Calculated properties

tetragonal AgAlGeSe4 (I-4) was studied in GGA-PBEsol, where its harmonic mean of the directional hole effective masses equals 0.294 mₑ, its arithmetic mean of the Voigt and Reuss shear moduli equals 19.53 GPa, its E_Hill equals 49.72 GPa, its c11 equals 52.03 GPa and its c12 equals 23.76 GPa.
NbV5 (P-3m1) (-2% uniaxial strain along [0001]) was studied in WC, where its calculated VBM–CBM gap equals 0.0 eV.